Computed values

Within rev-vdW-DF2 on r2SCAN+rVV10 geometries, one N2 molecule in glassy SiO₂ (remark: not checked against measurements; a learned potential made the glass) is found to have an incorporation energy at the lowest-energy site (relative to the isolated gas species, negative if bound, median of 5 supercells) of -0.24 eV. One Xe atom in porous OSG low-k dielectric (SiCOH) with Si:CH3 = 3:2 (represented by Si₂₇C₁₈O₄₅H₅₄) was studied in r2SCAN+rVV10 (remark: not checked against measurements; the glass is a bond-switching model), where its incorporation energy at the lowest-energy site (relative to the isolated gas species, negative if bound, median of 5 supercells) equals -0.26 eV and its energy of solution from the free gas into the most stable site, zero-point energy included (negative if bound, median of 5 simulation cells) equals -0.26 eV.